First-principles data

| Crystal | Symmetry | Case | Functional | Remark | Result |
|---|---|---|---|---|---|
| B19 MoIr | Pmma | - | PBEsol | not checked against measurements | λep 0.466; transport e-ph coupling strength in the a direction, λtr,a 0.469; electron–phonon transport coupling parameter λtr for current along b 0.498; λtr along the c axis 0.403; Allen-Dynes logarithmic average phonon frequency 20.9 meV |
| structurally rearranged fluorine-bearing amorphous SiO2 with 0.7 oxygen atoms per square nanometer each replaced by 2 F | - | reaction O(surface) + 2 HF(g) → 2 F(surface) + H2O(g), cell area 1.45 nm² | HSE06//r²SCAN+rVV10 | not checked against measurements; one patch of a glass that a learned potential made | integral reaction energy at this coverage, averaged from zero coverage -1.25 eV |
| elementary step cyclo[C(CH2CH3)(O)CHCHCHCHCH]* + O* -> cyclo[C(CH2CH3)(O)CHCCHCHCH]* + OH* on the Ru(0001) surface | - | - | RPBE//rev-vdW-DF2 | not checked against measurements | ΔE_rxn (species adsorbed separately) 1.03 eV |
| arsenic–tungsten neutral-atom pair in isolation | - | lowest electronic state found, head-on collision, vs. center-of-mass energy | scalar-relativistic Hartree-Fock | not checked against measurements; lacks spin-orbit coupling, which matters here | minimum internuclear distance at a collision energy of 1 eV 2.027 Å; minimum internuclear distance at a collision energy of 3 eV 1.895 Å; minimum internuclear distance at a collision energy of 10 eV 1.676 Å; minimum internuclear distance at a collision energy of 30 eV 1.438 Å; minimum internuclear distance at a collision energy of 100 eV 1.152 Å; minimum internuclear distance at a collision energy of 300 eV 0.902 Å |
| RhI2(ads) → RhI(ads) + I(ads) on RhAl(110) with mixed Al/Rh termination | - | - | optB88-vdW//rev-vdW-DF2 | this method puts whole depositions too far uphill | ΔE_rxn (species adsorbed separately) 0.25 eV |
| a free-standing (111) film of 5 cation layers cut from polar orthorhombic (Pca21) HfO2 | - | polar axis c, with 5 H2O taken up on each face per 45 Å² cell | r²SCAN+rVV10 | not checked against measurements | mean net charge from Bader analysis of H2O with 1 cation neighbour on the polarisation's positive face -0.02 e |
| tetragonal Ge2 La1 Pd2 | I4/mmm | geometry optimized at the r²SCAN level | LAK | - | ballistic-limit conductance per cross-sectional area, current crossing the (001) plane 0.735 ×10¹⁵ S/m²; ballistic-limit conductance per cross-sectional area, current crossing the (100) plane 0.515 ×10¹⁵ S/m²; ballistic-limit conductance per cross-sectional area, current crossing the (110) plane 0.512 ×10¹⁵ S/m²; ballistic-limit conductance per cross-sectional area, current crossing the (101) plane 0.576 ×10¹⁵ S/m²; ballistic-limit conductance per cross-sectional area, current crossing the (111) plane 0.542 ×10¹⁵ S/m² |
| dissociation of adsorbed AlClF into adsorbed AlCl and an adsorbed F atom on Al-terminated γ-TiAl(110) | - | - | r²SCAN+rVV10//rev-vdW-DF2 | this method puts whole depositions too far uphill; the slab's lower magnetic state isn't used | ΔE_rxn (species adsorbed separately) 0.44 eV |
| Si(111), with one H on each top Si atom | - | etch step (*Si)3SiH + HBr(g) → (*Si)3SiBr + H2(g) (HBr replacing H), 1.15 nm² cell | r²SCAN+rVV10 | not checked against measurements | E_ads before reaction (negative = bound) -0.12 eV; reaction energy at infinite separation of both reactants and products -0.96 eV; reaction energy to the adsorbed products, referenced to the separated reactants, excluding desorption -0.98 eV; energy of the desorbed gaseous product relative to its adsorbed state 0.02 eV |
| amorphous In-Ga-Zn oxide (In:Ga:Zn = 1:3:6) | - | O atom (bonded to 1 Ga and 2 Zn; 1.92 Å from the defect) at an O vacancy (charge +2; the missing O was bonded to 1 Ga and 3 Zn; nearest metals Zn at 2.1 Å, Zn at 2.4 Å, Ga at 2.5 Å, Ga at 2.9 Å and Zn at 3.2 Å) | LAK on r²SCAN geometries | such values missed their lab check; a learned potential made the glass; the structure isn't a minimum in HSE06; includes a lasting rearrangement of the glass | ¹⁷O quadrupole coupling constant (C_Q) 4.73 MHz |
| InP:C (F-43m, [C] = 1.2×10²¹ cm⁻³, 6.25% of the In sublattice) | - | periodic array of neutral dopants, at the undoped r2SCAN+rVV10 lattice, site symmetry 3m, no spin-orbit coupling | LAK on r²SCAN geometries | not checked against measurements; another form is close in energy, and other methods may prefer it; the conduction band edge is ill-defined | doping-induced shift of the lowest level of the split conduction band edge (minority spin) -0.526 eV; weight of the conduction band minimum (CBM) state in its lowest split level, minority spin 45 %; energy shift on doping of the second-lowest component of the split conduction band minimum in the minority-spin channel -0.145 eV; spectral weight of the second-lowest minority-spin level derived from the conduction-band edge 23 %; shift on doping of the third-lowest level into which the conduction band edge splits (minority spin) 1.009 eV; spectral weight of the third-lowest level into which the conduction band edge splits (minority spin) 19 % |
| pseudomorphic Al on Pd(111) | - | 2 monolayers | r²SCAN+rVV10 | the program warned about an electronic state; the slab's magnetism may be an artefact | surface work function 4.05 eV; d_min(first layer–Pd_sub) 2.52 Å; Bader charge per atom in the first layer 1.08 e; unsigned Hirshfeld spin moment per atom in the outermost layer 0.01 Bohr magnetons |